DFT results

We ran r²SCAN on PbYCuS3 (Pnma) and found that its dE_g/dP is -20.7 meV/GPa, its calculated volume deformation potential of the band gap a_V is 1.24 eV, its calculated direct-gap volume deformation potential a_V is 1.19 eV and its modulus of hydrostatic compression is 59.7 GPa. When Ca1 Ir1 O6 Ti1 (No. 163) is calculated with r²SCAN, the dE_g/dP is -6.1 meV/GPa, the calculated volume deformation potential of the band gap a_V is 0.63 eV, the calculated direct-gap volume deformation potential a_V is 0.39 eV, the volume scaling exponent of the magnetic moment is 0.08 and the modulus of hydrostatic compression is 103 GPa. When monazite-type LaAsO4 (P21/c) is calculated with r²SCAN, the dE_g/dP is 37.7 meV/GPa, the calculated volume deformation potential of the band gap a_V is -3.98 eV, the calculated direct-gap volume deformation potential a_V is -4.89 eV and the modulus of hydrostatic compression is 106 GPa. When ZnTi2(PO4)3 (R-3c) is calculated with r2SCAN+U, the dE_g/dP is 0.1 meV/GPa, the calculated volume deformation potential of the band gap a_V is -0.01 eV, the calculated direct-gap volume deformation potential a_V is -0.01 eV, the volume scaling exponent of the magnetic moment is 0.47 and the modulus of hydrostatic compression is 143 GPa. We ran r2SCAN+rVV10 on TeSe2 (P21) and found that its dE_g/dP is -252 meV/GPa, its calculated volume deformation potential of the band gap a_V is 3.85 eV, its calculated direct-gap volume deformation potential a_V is 2.34 eV and its modulus of hydrostatic compression is 15.3 GPa. When Ag1 F4 Fe1 (No. 63) is calculated with r2SCAN+U, the dE_g/dP is -75.9 meV/GPa, the calculated volume deformation potential of the band gap a_V is 4.45 eV, the calculated direct-gap volume deformation potential a_V is 4.44 eV, the volume scaling exponent of the magnetic moment is 0.02 and the modulus of hydrostatic compression is 58.6 GPa. When C₂₆H₃₉Cl₂N₂O₄Sc (No. 5) is calculated with r2SCAN+rVV10, the dE_g/dP is -58.9 meV/GPa, the calculated volume deformation potential of the band gap a_V is 0.70 eV, the calculated direct-gap volume deformation potential a_V is 0.30 eV and the modulus of hydrostatic compression is 11.9 GPa. We ran r2SCAN+U on ZrVSi2O7 (C2) and found that its dE_g/dP is -29.1 meV/GPa, its calculated volume deformation potential of the band gap a_V is 4.53 eV, its calculated direct-gap volume deformation potential a_V is 4.61 eV, its volume scaling exponent of the magnetic moment is 0.07 and its modulus of hydrostatic compression is 156 GPa.